Compound  Symmetry  System  Method  Remark  Result
oxidative addition Rh(CH2CHCH2)(CO)(g) + HF(g) → RhH(CH2CHCH2)F(CO)(g)  -  -  ωB97X-D3(BJ)  -  Hirshfeld partial charge on Rh in the reaction product 0.40 e
zinc-blende gallium phosphide  -  (V_P–N_P) defect complex, charge -1, C1 symmetry, atom: the defect's N, with 4 Ga as neighbours  r²SCAN  -  maximum eigenvalue of the atom's 3×3 on-site Hessian block (all other atoms frozen) 12.1 eV/Å²; intermediate principal value of the onsite force-constant tensor Φii (all other atoms clamped) 11.5 eV/Å²; minimum principal value of the onsite force-constant tensor Φii (all other atoms clamped) 9.20 eV/Å²
clean Mo(110) surface  -  surface Mo atom (bonded to 10 Mo, and to Cl of the adsorbate; level with the adsorbate-free surface's top heavy atom; one of 10 alike) beside reacted WCl6 (split into Cl2W (on Mo) and 4 × Cl (on Mo)), areal coverage of 0.89 per square nanometer  r2SCAN on r2SCAN+rVV10 geometries  other products may be lower  ground-state q_Bader(Mo) 0.20 e; Bader charge of Mo with the core hole (hole charge included) -0.24 e; CLS_max − CLS_min for Mo 3d5/2 over like atoms (initial state) 0.15 eV
am-Ga2O3  -  Ga atom (bonded to 4 O; 3.33 Å from the defect) at an O vacancy holding one H (charge -1; as H on metal; the missing O was bonded to 3 Ga; nearest metals Ga at 1.6 Å, Ga at 1.9 Å, Ga at 2.1 Å, Ga at 3.2 Å and Ga at 3.4 Å)  r²SCAN  such values missed their lab check; a learned potential made the glass; metals trap two of the electrons  C_Q(⁷¹Ga) 33.5 MHz; asymmetry ηQ of the quadrupole coupling tensor 0.60
reaction HCl* → Cl* + H* on Si-terminated TaSi2(10-12) precovered with 5.2 Cl per nm²  -  slab cell with a surface area of 1.53 nm²  rev-vdW-DF2  -  breaking Cl-H bond distance at the TS 1.52 Å; absolute value of the transition-state imaginary frequency, frozen slab 600 1/cm; q_ads(TS), net Bader charge -0.27 e; ZPE(TS) − ZPE(reactant state) -0.11 eV
reaction RhCl(CO)2* → Rh(CO)2* + Cl* on Si-terminated MnP-type RhSi(011) (axes b < a < c) precovered with 7.6 Cl per nm²  -  slab cell with a surface area of 1.58 nm²  harmonic transition-state theory on r2SCAN+rVV10//rev-vdW-DF2  the same calculation in rev-vdW-DF2 missed its lab check on clean surfaces' barriers; the layer rearranges into a higher form than its reference, and a lower one may exist; any barrier to entering the layer is left out; may be too fast, as any rise to the separated fragments isn't counted  common logarithm of the reaction probability per surface collision from the gas phase at 300 °C, layer blocking not included 0.0
N on O's site with added H near the interface of amorphous HfO2 on amorphous InGa3Zn2O8  -  0.6 Å into the amorphous InGa3Zn2O8 from interface 1  r²SCAN  one site in one model; shallow levels aren't counted; the passivant doesn't stay bonded at the defect; includes a wider rearrangement of the stack; a more oxidized form may be more stable  most stable defect charge state with the Fermi energy at the amorphous InGa3Zn2O8 valence-band edge 6 e; most stable charge state when EF lies at the CBM of a-InGa3Zn2O8 0.00 e
otherwise H-saturated Si(110) surface  -  band of the bend of SiH bonded to three Si (4 modes per cell) beside the reacting site before the step PH3(g) → PH2* + H* (at two bonded surface atoms (bare Si and bare Si)), 1.3 nm² per periodic cell  r2SCAN+rVV10  -  harmonic wavenumber of the lowest mode in the band 617 1/cm; ω_harm (highest mode of the band) 636 1/cm
interstitial hydrogen near the interface of nitridated SiO2 on 4H-polytype SiC(11-20)  -  2.3 Å into the amorphous SiO2 from interface 1, bonded to 1 N at charge +1, bonded to 1 Si at charge -1, Fermi level at the VBM of 4H-SiC, against H2 molecules  HISS  one site in one model; its depth differs with its charge; not checked against measurements  formation energy for a defect charge of +1 -1.72 eV; formation energy for a defect charge of -1 4.56 eV
Ta2O5 (amorphous, 4.7 surface OH per nm²)  -  C atom (in C6H18N3Zr; bonded to 3 H and N; one of 6 alike) of the adsorbed product of the step O-H* + Zr(NMe2)4 → O-Zr(NMe2)3* + HNMe2, areal coverage of 0.79 per square nanometer  HSE06 ΔSCF on r2SCAN+rVV10 geometries  not checked against measurements; one small patch, and a learned potential made the glass; the surface is metastable, as it has a lower form; the product may have lower forms  ΔBE C 1s vs. isolated Zr(NMe2)4 molecule (C bonded to 3 H and N, 8-atom average) -0.71 eV
C  Fd-3m  Ag on C's site, net spin 3 μB at charge 0 and 2 μB at charge -1  r²SCAN  the spin is unsure; such values missed their lab check  FWHM at 0 K of the luminescence from hole capture by a centre of charge -1 0.17 eV
V_O + F near the HfO2/Si(001) interface  -  depth 2.7 Å into a-HfO2 above interface 1, the upper Si(001) face  HISS  one site in one model; a nearby site is lower; a lower state of another sort isn't counted; a lower structure may be missing; not checked against measurements  passivation energy E_pass vs. molecular F2 (EF = Ev + Eg/2 of Si, exothermic if negative) -5.18 eV; E(products) − E(reactants) for passivation by HF yielding 1/2 H2, with εF at silicon midgap -2.14 eV
adsorbed SiH4 on Ir(111) bearing 1.9 preadsorbed 1,1,1,5,5,5-hexafluoroacetylacetonate (hfac) groups per nm²  -  1.61 nm² cell, hfac: hexafluoroacetylacetonate  RPBE//rev-vdW-DF2  the same calculation in rev-vdW-DF2 missed its lab check on clean surfaces; it may split as it lands  adsorption energy E_ads (negative = bound) 0.18 eV
corundum (alumina)  -  (V_O–N_O) defect complex, spin-polarized, total moment 0 μB at charge state +1 and 1 μB at charge state 0  HSE  such energies were too low in their lab check  vertical emission energy for radiative capture of an electron by the defect in charge state +1 2.50 eV; vertical excitation energy from the defect level to the CBM, initial charge state 0 5.52 eV; vertical transition energy for radiative hole capture, initial charge state 0 2.59 eV; E_opt (vertical), hole photoionization to the valence band from charge +1 5.61 eV
an N vacancy near the interface of Al2SiO5 on GaN(0001)  -  1.5 Å into the GaN from interface 1, the Ga face, (0001), of GaN against Al2SiO5, at a site bonded to 4 Ga  HSE  one site in one model; one charge is only metastable; the defect moves or rebonds away from this site; this method missed its lab check; includes rebonding  trap energy ET − Ev in GaN band-edge reference, vertical transition 0 → +1 1.78 eV; relaxation energy after the vertical transition from charge 0 to +1 1.66 eV; mass-weighted atomic displacement on charge capture or emission, ΔQ (+1/0) 16.8 amu^½ Å
α-phase Ga2O3 (space group R-3c) with 3.12% of the Ga atoms replaced by Hf (1.3×10²¹ cm⁻³)  -  periodically repeated neutral dopants, lattice constants fixed at the undoped r2SCAN values, no SOC  HSE06 on r2SCAN geometries  not checked against measurements  ratio of doped to pristine band group velocity at the Fermi level, with supercell folding corrected for 1; Bloch character of the unfolded band at the Fermi energy 97 %; projection of the band onto Hf atoms at the Fermi surface 0.9 %; replaced-atom character of the undoped band at the Fermi surface 1.6 %
transition state in the aqueous cleavage of the Si-H bond of SiH2(GeH3)-H (a cluster model of SiGe) by acid hydrolysis with H3O⁺  -  3 further explicit waters, etchant at 1 mol/L, direct path with no adduct; at this point: Si-O forms, Si-H breaks and 3 H transfers  ωB97M-V/SMD//B3LYP-D4  -  Si–H(leaving group) Wiberg bond index 0.41; net atomic charge of the silicon centre from intrinsic atomic orbitals 0.63 e; q_IAO(leaving H) -0.19 e; WBI of the forming Si–O bond 0.33
amorphous 3:2:1 indium-gallium-zinc oxide  -  O atom (neighbours Ga at 1.93 Å (which has 4 O), In at 2.17 Å (5 O), In at 2.19 Å (5 O), In at 2.20 Å (5 O); 3.79 Å from the defect) at an O vacancy holding one H (charge +1; as H on metal; the missing O was bonded to 3 In; nearest metals In at 2.0 Å, In at 2.5 Å, In at 3.2 Å, In at 3.3 Å and Ga at 3.5 Å)  LAK on r2SCAN geometries  such values missed their lab check; a learned potential made the glass  ¹⁷O quadrupolar coupling constant C_Q -2.37 MHz; asymmetry ηQ of the quadrupole coupling tensor 0.63
a free-standing (101) film of 8 cation layers cut from monoclinic (P21/c) HfO2  -  with 3 H2O taken up on each face per 41 Å² cell  one-shot HSE06 on r2SCAN+rVV10 orbitals and geometries  not checked against measurements; sensitive to the arrangement of H  ionization energy shift with respect to the bare film (referenced to the bulk band edge, average of both faces) -0.24 eV
m-zirconia  -  Cd_Zr, spin-polarized, total moment 1 μB at charge state +1 and 0 μB at charge state 0  HSE  the same atoms are lower as another defect; such barriers missed their lab check, and real ones can be far lower  electron capture barrier Eb (classical, CCD, initial charge state q = +1) 2.40 eV
bare Ti(0001) surface  -  ordered monolayer of the phosphonic acid C10H6F17O3P (R-PO(OH)2 → RPO3H* + ½ H2, R = 1H,1H,2H,2H-perfluorodecyl), 3.37 molecules/nm², 1 per cell  BEEF-vdW on rev-vdW-DF2 geometries  this kind of calculation missed its lab check; r2SCAN+rVV10's magnetism here may be an artefact; such changes were mostly too negative; a packing with broken molecules is lower, so the layer may not last; without spin, though the layer may be magnetic  work-function modification Δϕ due to the coating -0.99 eV
clean Pt(110) surface  -  recoil ejection of Pt from the surface, outward impulse perpendicular to the surface on the uppermost Pt atom with 7 Pt–Pt bonds to the slab, recoil energy 6.973 eV, 0 K cell of area 0.87 nm², single simulation  r2SCAN molecular dynamics  -  perpendicular kinetic energy E⊥ of Pt at 22.17 fs 6.10 eV; perpendicular kinetic energy E⊥ of Pt at 41.23 fs 4.95 eV; perpendicular kinetic energy E⊥ of Pt at 67.28 fs 3.59 eV; perpendicular kinetic energy E⊥ of Pt at 98.28 fs 2.45 eV; perpendicular kinetic energy E⊥ of Pt at 128.06 fs 1.69 eV; perpendicular kinetic energy E⊥ of Pt at 176.06 fs 0.95 eV
reaction GaF3(g) + Si2Cl6(g) → Ga(SiCl3)F2(g) + SiCl3F(g)  -  -  r2SCAN-D4//ωB97X-D3(BJ)  not checked against measurements  ΔHr(T = 298 K) -97.4 kJ/mol
a-InZnO (In:Zn = 2:1)  -  O atom (bonded to 2 In and 2 Zn; 3.24 Å from the defect) at an O vacancy (charge +2; the missing O was bonded to 3 In; nearest metals In at 2.3 Å, In at 2.7 Å, In at 2.8 Å, Zn at 2.9 Å and Zn at 3.0 Å)  r²SCAN  such values missed their lab check; a learned potential made the glass; includes a lasting rearrangement of the glass  ¹⁷O quadrupolar coupling constant C_Q 1.02 MHz; asymmetry ηQ of the quadrupole coupling tensor 0.24